Simulation summary

MnHf2B2 (P4/mbm); PBEsol+DMFT; largest screened d-shell local moment in the paramagnetic phase 0.277 μ_B; largest equal-time local magnetic moment of any d shell 1.862 μ_B
Co3Fe2Mn2 (100) (Imm2), film 3.6 angstroms in thickness; PBEsol+DMFT; largest screened d-shell local moment in the paramagnetic phase 3.779 μ_B; largest equal-time local magnetic moment of any d shell 3.889 μ_B
SnInTi4C2 (P-6m2); PBEsol+DMFT; largest screened d-shell local moment in the paramagnetic phase 0.087 μ_B; largest equal-time local magnetic moment of any d shell 1.580 μ_B
NiFe2Mn (R-3m); PBEsol+DMFT; largest screened d-shell local moment in the paramagnetic phase 0.817 μ_B; largest equal-time local magnetic moment of any d shell 2.121 μ_B; quasiparticle mass enhancement 1.967
TiIrCoAl (F-43m), Mn substituting for Ir, 1 in 8; PBEsol+DMFT; largest screened d-shell local moment in the paramagnetic phase 0.608 μ_B; largest equal-time local magnetic moment of any d shell 1.807 μ_B
Ge2Mn2Y (I4/mmm), neutral Y-on-Mn antisite, 25-site supercell; PBEsol+DMFT; largest screened d-shell local moment in the paramagnetic phase 3.064 μ_B; largest equal-time local magnetic moment of any d shell 3.336 μ_B
VHf2C3 (P-3m1); PBEsol+DMFT; largest screened d-shell local moment in the paramagnetic phase 0.191 μ_B; largest equal-time local magnetic moment of any d shell 1.734 μ_B; quasiparticle mass enhancement 1.151
RuK2F2Cl4 (C2/m); PBEsol+DMFT; largest screened d-shell local moment in the paramagnetic phase 1.784 μ_B; largest equal-time local magnetic moment of any d shell 2.117 μ_B
Mg2MnAu9 (P4/mmm); PBEsol+DMFT; largest screened d-shell local moment in the paramagnetic phase 3.970 μ_B; largest equal-time local magnetic moment of any d shell 4.033 μ_B
Co7Nb (Fm-3m), Ta-on-Nb substitution (TaNb), 1 in every 4 substituted; PBEsol+DMFT; largest screened d-shell local moment in the paramagnetic phase 0.746 μ_B; largest equal-time local magnetic moment of any d shell 1.735 μ_B
NiAgAl2 (Fm-3m); PBEsol+DMFT; largest screened d-shell local moment in the paramagnetic phase 0.013 μ_B; largest equal-time local magnetic moment of any d shell 0.921 μ_B; quasiparticle mass enhancement 1.076
Ir4Mn (110) (I4/m), film 4.2 angstroms in thickness; PBEsol+DMFT (remark: not the ground state); largest screened d-shell local moment in the paramagnetic phase 3.285 μ_B; largest equal-time local magnetic moment of any d shell 3.517 μ_B